1 ML H(fcc)/Ru(0001), N atom (in C6H18N3Sn; bonded to 2 C and Sn, and to Ru of the surface) of reacted Sn(NMe2)4 (split into C6H18N3Sn (on Ru) and C2H7N (with H from the slab, with no bond to the surface)), adsorbed at a surface density of 0.99 × 10¹⁴ per cm² | RPBE ΔSCF on r2SCAN+rVV10 geometries (remark: its lab check passed, but had no case like this; other products may be lower) | N 1s core-level binding energy relative to EF (calibrated against one experimental peak): 397.59 eV
an isolated pair of neutral Sc and Mn atoms, lowest electronic state found, relative to the separate atoms | scalar-relativistic LDA (remark: not checked against measurements) | pair interaction energy at an interatomic distance of 1.1 Å: 28.58 eV | pair interaction energy at an interatomic distance of 1.2 Å: 14.73 eV | pair interaction energy at an interatomic distance of 1.3 Å: 6.454 eV | pair interaction energy at an interatomic distance of 1.4 Å: 1.856 eV | pair interaction energy at an interatomic distance of 1.5 Å: -0.836 eV | pair interaction energy at an interatomic distance of 1.6 Å: -2.066 eV
gas-phase reaction Pb(OEt)2 → Pb(OH)(OEt) + C2H4 | ωB97M(2)//PBE0-D3(BJ) (remark: not checked against measurements) | ΔrH(298 K): 55.5 kJ mol⁻¹
S incorporated on an interfacial Al lattice site in a commensurate Al3Sc(111)/Ru(0001) heterostructure, solute coverage 1 atom per 0.87 nm², 3:13 coincidence cell, 16.1° rotation, Ru strained 2.7% and 2.7% | r2SCAN meta-GGA (remark: this method missed its lab check; an idealized interface, with no sites tried inside the Ru; the two sides sheared, so it depends on the coverage; the conductor would break within itself first) | Rice-Wang change in cleavage work per impurity atom (negative when embrittling), impurity left on the Ru side of the cleaved interface: -1.41 eV | change in ideal work of separation per area, solute remaining on the Ru surface: -0.26 J/m2
CH2CNH adsorbate on the Hf/N-terminated HfN(100) facet | rev-vdW-DF2 | minimum adsorbate–surface C–Hf distance: 2.34 angstrom | minimum adsorbate–surface N–Hf distance: 2.24 angstrom | d_max(C-H) within the adsorbate: 1.11 angstrom | carbon–carbon bond length in the adsorbate: 1.44 angstrom | d(C–N) in the adsorbate: 1.36 angstrom | d(N–H) in the adsorbate: 1.04 angstrom
Cu2O(100) slab with 5.6 bridge-bonded OH per nm² (native Cu oxide model), full inhibitor layer of (dimethylamino)trimethylsilane (bound by SiMe3(NMe2) + H* → SiC3H9* + C2H7N), grafting density 2.8 molecules/nm², 1.43 nm² simulation cell | rev-vdW-DF2//r2SCAN+rVV10 (remark: r2SCAN+rVV10 missed its lab check on layers' densities and losses) | mean energy of reaction per molecule: -0.81 eV | reaction energy for refilling the vacancy left by the most weakly bound molecule: -0.77 eV
a-InGaZnO_x (In:Ga:Zn = 1:1:2) | r2SCAN meta-GGA (remark: a learned potential made the glass) | fraction of In atoms with coordination number 4: 6 % | fraction of In atoms with coordination number 5: 47 % | fraction of In atoms with coordination number 6: 47 % | fraction of In atoms with coordination number 7: 1 %
molybdenum disilicide [I4/mmm, No. 139], isolated [001] wire in vacuum, 1.28 nm in diameter,, 75-atom Mo25Si50 repeat unit | r2SCAN meta-GGA (remark: not checked against measurements; magnetic here, unlike the bulk, perhaps spuriously) | energy ΔE above the bulk crystalline phase (T = 0 K): 0.627 eV/atom | excess energy per unit nominal surface area at 0 K: 2.40 J/m2
perovskite LaLuO3, (001) film at -3% biaxial strain, space group P21/m | r2SCAN+rVV10 (remark: not checked against measurements; 4f levels left out) | O weight at the valence band maximum (VBM): 0.91 | Lu weight at the valence band maximum (VBM): 0.08 | lanthanum character of the conduction-band-edge states: 0.65 | lutetium character of the conduction-band-edge states: 0.32
aqueous cleavage of the B-O bond of B(OH)2-OSi(OH)3 (a cluster model of borosilicate glass) by water (helped by F⁻), associative pathway, 3 additional explicit waters, etchant concentration 1 mol/L | r2SCAN-D4/SMD//B3LYP-D4 (remark: this method missed its lab check) | reactant-complex free energy at 25 °C, referenced to the free reactants: -5.2 kJ mol⁻¹ | Gibbs free energy change at 25 °C from the separated reactants to transition state 1 (B-O bond-forming step): 18.4 kJ mol⁻¹ | G_rel of the 1st intermediate (adduct, T = 25 °C, referenced to separated reactants): 12.9 kJ mol⁻¹ | ΔG of TS2 vs. separated reactants (H transfer, 25 °C): 14.0 kJ mol⁻¹ | ΔG(separated reactants → adduct Int2) at 25 °C: 12.6 kJ mol⁻¹ | TS3 free energy vs. free reactants (H transfer with B-O bond rupture, 25 °C): 30.7 kJ mol⁻¹
near-interface oxygen vacancy in a-Al2O3/a-InGa3Zn2O8, 1.2 Å into the amorphous Al2O3 from interface 1, total charge +2, reaction: H in the O vacancy + H on a nearby anion → the vacancy + H2 | r2SCAN + transition-state theory with a kT/h prefactor (remark: one path at one site in one model; may include a change elsewhere in the stack; not checked against measurements) | log10 of the ZPE-corrected forward rate constant in s⁻¹ at 125 °C: -4.4 | log10 of the ZPE-corrected forward rate constant in s⁻¹ at 400 °C: 2.9 | log10 of the reverse-reaction rate per second with zero-point vibrational energy correction, 125 °C: 6.8 | log10 of the reverse-reaction rate per second with zero-point vibrational energy correction, 400 °C: 9.5
V_O defect in the vicinity of the interface between Al2O3 and the As-terminated (001) surface of In0.5Ga0.5As, 1.0 Å into the amorphous Al2O3 from interface 1, the upper As-terminated (001) face of In0.5Ga0.5As against Al2O3, total charge 0, reaction: the O vacancy + H2 → 2 H on its cations | HSE06 hybrid DFT (remark: one path at one site in one model; the products have a lower arrangement; not checked against measurements) | Ea,rev: 1.32 eV | energy change of the reaction (products minus reactants): -0.69 eV
rutile TiO2 with 1 Ti replaced by Zr in a supercell of 8 formula units, (001) thin film, -2% in-plane biaxial strain, C2/m structure, parent rutile axes a ≤ b | PBEsol on r2SCAN+rVV10 geometries (remark: not checked against measurements) | mean Born dynamical charge of oxygen in the a direction: -3.13 e | average Z*bb(O): -3.13 e | ⟨Z*cc⟩ of O: -3.66 e
a free-standing (001) film of 6 cation layers cut from monoclinic (P21/c) Hf0.5Zr0.5O2, Hf and Zr in alternate planes, with 1 × (O added as a peroxide) on each face per 27 Å² cell | HSE06 on r2SCAN+rVV10 geometries (remark: not checked against measurements; the k-mesh can miss a band edge) | ionization energy (IE) on the side with the higher vacuum energy: 8.00 eV | ionization potential (IP) at the face with the lower vacuum level: 7.66 eV | electron affinity of the surface with the higher vacuum level: 3.04 eV | EA (lower-vacuum-level face): 2.70 eV | calculated bandgap energy (counting any surface states): 4.96 eV
e + GeCl2(THF) → GeCl(THF)⁻ + Cl (gas-phase dissociative attachment, anion as a weakly bound complex of fragments), thf: tetrahydrofuran | B2GP-PLYP-D3(BJ)//ωB97X-D3(BJ) (remark: not checked against measurements) | thermodynamic threshold (T = 0 K): 3.33 eV
O3 on clean MgO(100), intact molecule, surface coverage 0.71 nm^-2 | HSE06-D3//r2SCAN+rVV10 (remark: the gap nearly closes, so it's sensitive to the cell and method) | adsorption energy, defined as E(adsorbate/surface) − E(surface) − E(free adsorbate): -0.42 eV